At the r2SCAN level, potassium pyrosulfate [C2/c, monoclinic] shows a NN S–O separation of 1.44 Å and a NN K–O separation of 2.71 Å.
At the r2SCAN level, BaC2O4·H2O [C2/m, monoclinic] shows a NN H–O separation of 0.98 Å, a NN C–O separation of 1.25 Å and a NN Ba–O separation of 2.76 Å.
At the r2SCAN+U level, stibivanite-2M (VSb2O5) shows a NN V–O separation of 1.60 Å and a NN Sb–O separation of 1.99 Å.
At the r2SCAN level, Bi2RuO6 [P42/mnm, tetragonal] shows a NN Ru–O separation of 1.95 Å and a NN Bi–O separation of 2.24 Å.